Calculated properties

Formula; Symmetry; System; Method; Remark; Result
Sc2Hf2O7; Fd-3m, no. 227; -; SevenNet-l3i5 (machine-learned potential); -; "Hill shear modulus 82.54 GPa; polycrystalline Young's modulus (Hill) 212.8 GPa; elastic tensor component C11 329.1 GPa; elastic tensor component C12 87.37 GPa; elastic tensor component C44 63.67 GPa; polycrystalline Poisson's ratio ν (Hill average) 0.289"
Ni4Cu3; I4/mmm, no. 139; -; EAM (force field); -; "Hill shear modulus 66.66 GPa; polycrystalline Young's modulus (Hill) 176.3 GPa; elastic tensor component C11 276.1 GPa; elastic tensor component C12 78.53 GPa; elastic tensor component C13 142.3 GPa; elastic tensor component C33 212.4 GPa"
Cd5CrNi2O8; P4/mmm, no. 123; -; SevenNet-0 (machine-learned potential); -; "Hill shear modulus 42.05 GPa; polycrystalline Young's modulus (Hill) 115.0 GPa; elastic tensor component C11 234.1 GPa; elastic tensor component C12 138.1 GPa; elastic tensor component C13 117.6 GPa; elastic tensor component C33 146.7 GPa"
ZrIr2Si2; I4/mmm, no. 139; -; SevenNet-l3i5 (machine-learned potential); -; "Hill shear modulus 68.98 GPa; polycrystalline Young's modulus (Hill) 187.5 GPa; elastic tensor component C11 305.5 GPa; elastic tensor component C12 190.4 GPa; elastic tensor component C13 158.2 GPa; elastic tensor component C33 375.5 GPa"
ZnHfNbC; P2/m, no. 10; -; MACE-MPA-0 (machine-learned potential); -; "Hill shear modulus 63.85 GPa; polycrystalline Young's modulus (Hill) 163.5 GPa; polycrystalline Poisson's ratio ν (Hill average) 0.281; isotropic aggregate VP 4.745 km/s; polycrystalline shear wave velocity 2.621 km/s; θD^el 348.1 K"
Cd3Zn5S6Te2; P3m1, no. 156; -; PET-OMAD-S (machine-learned potential); -; "Hill shear modulus 17.38 GPa; polycrystalline Young's modulus (Hill) 47.57 GPa; elastic tensor component C11 89.09 GPa; elastic tensor component C12 46.61 GPa; elastic tensor component C13 41.42 GPa; elastic tensor component C33 107.8 GPa"
Cu2ZnZrSe4; I-42m, no. 121; -; SevenNet-0 (machine-learned potential); -; "Hill shear modulus 7.44 GPa; polycrystalline Young's modulus (Hill) 21.37 GPa; elastic tensor component C11 59.43 GPa; elastic tensor component C12 58.79 GPa; elastic tensor component C13 48.42 GPa; elastic tensor component C33 63.31 GPa"
Al6P4SbAs; C222, no. 21; -; GFN1-xTB (tight binding); -; "Hill shear modulus 29.89 GPa; polycrystalline Young's modulus (Hill) 78.37 GPa; polycrystalline Poisson's ratio ν (Hill average) 0.311; HV (empirical estimate) 4.514 GPa; isotropic aggregate VP 5.982 km/s; polycrystalline shear wave velocity 3.134 km/s"
Cu2CdSnSeS3; P1, no. 1; -; SevenNet-l3i5 (machine-learned potential); -; "Hill shear modulus 18.00 GPa; polycrystalline Young's modulus (Hill) 49.09 GPa; polycrystalline Poisson's ratio ν (Hill average) 0.363; isotropic aggregate VP 4.140 km/s; polycrystalline shear wave velocity 1.918 km/s; θD^el 227.4 K"
MgLaNi2Sb2; P-3m1; -; PET-OMat-S (machine-learned potential); -; "Hill shear modulus 39.15 GPa; polycrystalline Young's modulus (Hill) 101.9 GPa; elastic tensor component C11 163.3 GPa; elastic tensor component C12 66.95 GPa; elastic tensor component C13 50.58 GPa; elastic tensor component C33 119.4 GPa"
W5Co2Ni5; C2/m, no. 12; -; PET-OMat-S (machine-learned potential); -; "Hill shear modulus 91.25 GPa; polycrystalline Young's modulus (Hill) 243.3 GPa; polycrystalline Poisson's ratio ν (Hill average) 0.333; isotropic aggregate VP 5.054 km/s; polycrystalline shear wave velocity 2.530 km/s; θD^el 360.1 K"
Mg5HgS4Te2; P3m1; -; MACE-MPA-0+D3(BJ) (machine-learned potential); -; "Hill shear modulus 11.09 GPa; polycrystalline Young's modulus (Hill) 30.82 GPa; elastic tensor component C11 63.81 GPa; elastic tensor component C12 40.91 GPa; elastic tensor component C13 33.92 GPa; elastic tensor component C33 72.22 GPa"
Y2FeMoCSi2; Cm, no. 8; -; PET-OMat-S (machine-learned potential); -; "Hill shear modulus 62.93 GPa; polycrystalline Young's modulus (Hill) 161.7 GPa; polycrystalline Poisson's ratio ν (Hill average) 0.284; isotropic aggregate VP 6.042 km/s; polycrystalline shear wave velocity 3.316 km/s; θD^el 432.4 K"
ScB3N4; P-43m, no. 215; -; PET-MAD-S 1.6 (machine-learned potential); -; "Hill shear modulus 90.67 GPa; polycrystalline Young's modulus (Hill) 243.2 GPa; elastic tensor component C11 399.9 GPa; elastic tensor component C12 182.7 GPa; elastic tensor component C44 80.37 GPa; polycrystalline Poisson's ratio ν (Hill average) 0.341"
Co6Pd5Ni; Immm; -; PET-OMat-S (machine-learned potential); doubtful: it relaxed to a cell whose proportions differ from the given one's by over 8%; "Hill shear modulus 76.64 GPa; polycrystalline Young's modulus (Hill) 197.9 GPa; polycrystalline Poisson's ratio ν (Hill average) 0.291; isotropic aggregate VP 5.068 km/s; polycrystalline shear wave velocity 2.751 km/s; θD^el 389.6 K"
Fe2Pd3Pt2Ni; Pmm2; -; EAM (force field); -; "Hill shear modulus 58.96 GPa; polycrystalline Young's modulus (Hill) 160.3 GPa; polycrystalline Poisson's ratio ν (Hill average) 0.359; isotropic aggregate VP 4.453 km/s; polycrystalline shear wave velocity 2.085 km/s; θD^el 293.8 K"
Be3HgS4; P-43m, no. 215; at the lattice parameters of Be3HgSe4; SevenNet-0 (machine-learned potential); -; "Hill shear modulus 21.19 GPa; polycrystalline Young's modulus (Hill) 53.84 GPa; elastic tensor component C11 77.00 GPa; elastic tensor component C12 20.16 GPa; elastic tensor component C44 17.38 GPa; polycrystalline Poisson's ratio ν (Hill average) 0.271"
La12Sn3Al; P4/mmm, no. 123; -; PET-OMat-S (machine-learned potential); -; "Hill shear modulus 20.32 GPa; polycrystalline Young's modulus (Hill) 52.28 GPa; elastic tensor component C11 57.60 GPa; elastic tensor component C12 31.82 GPa; elastic tensor component C13 32.28 GPa; elastic tensor component C33 58.87 GPa"
DyIrInGa4; P4/mmm, no. 123; -; SevenNet-l3i5 (machine-learned potential); -; "Hill shear modulus 26.15 GPa; polycrystalline Young's modulus (Hill) 71.93 GPa; elastic tensor component C11 145.8 GPa; elastic tensor component C12 57.84 GPa; elastic tensor component C13 80.34 GPa; elastic tensor component C33 138.7 GPa"
Mn5Ga2C3; R-3m, no. 166; -; MACE-MPA-0 (machine-learned potential); -; "Hill shear modulus 81.34 GPa; polycrystalline Young's modulus (Hill) 199.2 GPa; elastic tensor component C11 256.3 GPa; elastic tensor component C12 64.36 GPa; elastic tensor component C13 66.84 GPa; elastic tensor component C33 185.7 GPa"
HfPd9Sn2; P4/mmm, no. 123; -; PET-MAD-S 1.6 (machine-learned potential); -; "Hill shear modulus 59.98 GPa; polycrystalline Young's modulus (Hill) 158.0 GPa; elastic tensor component C11 210.6 GPa; elastic tensor component C12 114.3 GPa; elastic tensor component C13 110.5 GPa; elastic tensor component C33 206.6 GPa"
CaAg6Sb2; P4/mmm; -; DFT (r2SCAN); doubtful; "Hill shear modulus 18.13 GPa; polycrystalline Young's modulus (Hill) 49.85 GPa; elastic tensor component C11 89.64 GPa; elastic tensor component C33 109.3 GPa; polycrystalline Poisson's ratio ν (Hill average) 0.375; isotropic aggregate VP 3.374 km/s"
NbCo4Al3; P4/mmm, no. 123; -; MACE-MPA-0 (machine-learned potential); -; "Hill shear modulus 97.27 GPa; polycrystalline Young's modulus (Hill) 249.1 GPa; elastic tensor component C11 294.0 GPa; elastic tensor component C12 123.3 GPa; elastic tensor component C13 141.3 GPa; elastic tensor component C33 302.2 GPa"
Pb2SnHgTe4; P2/m, no. 10; -; MACE-MPA-0 (machine-learned potential); -; "Hill shear modulus 11.35 GPa; polycrystalline Young's modulus (Hill) 30.94 GPa; polycrystalline Poisson's ratio ν (Hill average) 0.363; isotropic aggregate VP 2.598 km/s; polycrystalline shear wave velocity 1.205 km/s; θD^el 125.9 K"
Nb2Ir2GaBi; I-42d, no. 122; -; MACE-MPA-0 (machine-learned potential); -; "Hill shear modulus 57.30 GPa; polycrystalline Young's modulus (Hill) 152.2 GPa; elastic tensor component C11 208.4 GPa; elastic tensor component C12 119.2 GPa; elastic tensor component C13 115.0 GPa; elastic tensor component C33 214.8 GPa"
NbV2Ge; Ama2, no. 40; at the lattice parameters of NbV2Si; PET-MAD-S 1.6 (machine-learned potential); -; "Hill shear modulus 77.21 GPa; polycrystalline Young's modulus (Hill) 201.6 GPa; polycrystalline Poisson's ratio ν (Hill average) 0.305; isotropic aggregate VP 5.905 km/s; polycrystalline shear wave velocity 3.126 km/s; θD^el 431.1 K"
La2Rh4FeAs3; P-4m2, no. 115; -; PET-OMat-S (machine-learned potential); -; "Hill shear modulus 51.93 GPa; polycrystalline Young's modulus (Hill) 137.8 GPa; elastic tensor component C11 193.0 GPa; elastic tensor component C12 89.48 GPa; elastic tensor component C13 107.5 GPa; elastic tensor component C33 198.0 GPa"
Ag2ZnIn2S5; Cm; -; PET-MAD-S 1.6 (machine-learned potential); -; "Hill shear modulus 15.62 GPa; polycrystalline Young's modulus (Hill) 42.98 GPa; polycrystalline Poisson's ratio ν (Hill average) 0.376; isotropic aggregate VP 4.066 km/s; polycrystalline shear wave velocity 1.814 km/s; θD^el 212.8 K"
Rb2MgMnF6; Fm-3m, no. 225; ferromagnetic order; DFT-PBEsol; -; "Hill shear modulus 37.53 GPa; polycrystalline Young's modulus (Hill) 95.90 GPa; elastic tensor component C11 122.7 GPa; elastic tensor component C12 46.49 GPa; elastic tensor component C44 37.16 GPa; max. atomic spin moment ms 4.551 μB"
Co5PbGe; P4/mmm, no. 123; -; MACE-MPA-0 (machine-learned potential); -; "Hill shear modulus 18.85 GPa; polycrystalline Young's modulus (Hill) 54.31 GPa; elastic tensor component C11 202.2 GPa; elastic tensor component C12 100.9 GPa; elastic tensor component C13 149.9 GPa; elastic tensor component C33 157.3 GPa"
ordered HgSe0.125Te0.875; Pmm2, no. 25; -; MACE-MPA-0 (machine-learned potential); -; "Hill shear modulus 14.28 GPa; polycrystalline Young's modulus (Hill) 38.02 GPa; polycrystalline Poisson's ratio ν (Hill average) 0.331; isotropic aggregate VP 2.771 km/s; polycrystalline shear wave velocity 1.393 km/s; θD^el 140.4 K"
Mn3B; Pnma, no. 62; -; MACE-MPA-0 (machine-learned potential); -; "Hill shear modulus 120.8 GPa; polycrystalline Young's modulus (Hill) 303.4 GPa; polycrystalline Poisson's ratio ν (Hill average) 0.256; isotropic aggregate VP 6.959 km/s; polycrystalline shear wave velocity 3.988 km/s; θD^el 620.6 K"